Computed values

InAgP₂O₇ in P2₁/c, no. 14 / r2SCAN / shear modulus μ 34.0 GPa / modulus of elasticity in tension 89.2 GPa / Poisson's ratio (μ) 0.31 / mass density 4.62 g/cc / bulk modulus 74.3 GPa / universal elastic anisotropy index 1.1; vs experimental value: density 4.67 g/cm³ (monoclinic, single crystal, calculated from X-ray cell)
Mn₃ZnN₂ in P6₃/mmc, no. 194 / r2SCAN / shear modulus μ 89.3 GPa / modulus of elasticity in tension 214 GPa / Poisson's ratio (μ) 0.20 / mass density 6.49 g/cc / bulk modulus 118 GPa / universal elastic anisotropy index 0.00
C16H10N4 in C2 / r2SCAN+rVV10 / shear modulus μ 6.4 GPa / modulus of elasticity in tension 16.8 GPa / Poisson's ratio (μ) 0.31 / mass density 1.55 g/cc / bulk modulus 14.2 GPa / universal elastic anisotropy index 1.7
Al₂AgLa₂ in C2/m, no. 12 / r2SCAN / shear modulus μ 21.3 GPa / modulus of elasticity in tension 55.9 GPa / Poisson's ratio (μ) 0.31 / mass density 5.57 g/cc / bulk modulus 46.1 GPa / universal elastic anisotropy index 1.3
Nb5Ir4Zn in P4/mmm / r2SCAN / shear modulus μ 99.1 GPa / modulus of elasticity in tension 261 GPa / Poisson's ratio (μ) 0.32 / mass density 13.6 g/cc / bulk modulus 235 GPa / universal elastic anisotropy index 0.87
Ba7Bi2SbO2 in I4/mmm / r2SCAN+rVV10 / shear modulus μ 19.7 GPa / modulus of elasticity in tension 50.4 GPa / Poisson's ratio (μ) 0.28 / mass density 6.15 g/cc / bulk modulus 38.0 GPa / universal elastic anisotropy index 0.18
Ni₁₂Y₂P₇ in P6̄, no. 174 / r2SCAN / shear modulus μ 79.1 GPa / modulus of elasticity in tension 208 GPa / Poisson's ratio (μ) 0.31 / mass density 7.12 g/cc / bulk modulus 184 GPa / universal elastic anisotropy index 0.03
Ba4BiTe2Br in I4/mmm / r2SCAN+rVV10 / shear modulus μ 16.8 GPa / modulus of elasticity in tension 42.3 GPa / Poisson's ratio (μ) 0.26 / mass density 5.31 g/cc / bulk modulus 28.9 GPa / universal elastic anisotropy index 1.7
CoBiSeO₆ in P3̄1c, no. 163 / r2SCAN+U / shear modulus μ 82.6 GPa / modulus of elasticity in tension 213 GPa / Poisson's ratio (μ) 0.29 / mass density 7.06 g/cc / bulk modulus 168 GPa / universal elastic anisotropy index 0.59
Y₂SbTe in P4/mmm, no. 123 / r2SCAN+rVV10 / shear modulus μ 39.9 GPa / modulus of elasticity in tension 100 GPa / Poisson's ratio (μ) 0.25 / mass density 6.08 g/cc / bulk modulus 68.1 GPa / universal elastic anisotropy index 1.7
HfTi2Nb in P4/mmm / r2SCAN / shear modulus μ 38.8 GPa / modulus of elasticity in tension 105 GPa / Poisson's ratio (μ) 0.35 / mass density 8.02 g/cc / bulk modulus 115 GPa / universal elastic anisotropy index 0.10
AlGaMn₄C₂ in P6̄m2, no. 187 / r2SCAN / shear modulus μ 105 GPa / modulus of elasticity in tension 260 GPa / Poisson's ratio (μ) 0.24 / mass density 6.26 g/cc / bulk modulus 166 GPa / universal elastic anisotropy index 0.05
Ag₃Pt₅ in Amm2, no. 38 / r2SCAN / shear modulus μ 57.2 GPa / modulus of elasticity in tension 156 GPa / Poisson's ratio (μ) 0.37 / mass density 17 g/cc / bulk modulus 194 GPa / universal elastic anisotropy index 0.88
Al₄InSc₅ in P4/mmm, no. 123 / r2SCAN / shear modulus μ 40.4 GPa / modulus of elasticity in tension 104 GPa / Poisson's ratio (μ) 0.28 / mass density 3.76 g/cc / bulk modulus 79.5 GPa / universal elastic anisotropy index 8.0
MoMn₂Ba₃O₉ in P3̄m1, no. 164 / r2SCAN+U / shear modulus μ 74.9 GPa / modulus of elasticity in tension 191 GPa / Poisson's ratio (μ) 0.28 / mass density 6.43 g/cc / bulk modulus 142 GPa / universal elastic anisotropy index 0.71
TaRuB in Pmma / r2SCAN / shear modulus μ 155 GPa / modulus of elasticity in tension 399 GPa / Poisson's ratio (μ) 0.28 / mass density 13.4 g/cc / bulk modulus 307 GPa / universal elastic anisotropy index 1.3